LAK on r2SCAN geometries run on a-InGaZnO4 at a low density of 4.75 g/cm³, O atom (bonded to 1 In, 1 Ga and 1 Zn at 1.81 to 2.15 Å), defect-free, quenched sample 7 (remark: such values missed their lab check; a learned potential made the glass) finished: oxygen-17 quadrupolar coupling C_Q = 4.62 MHz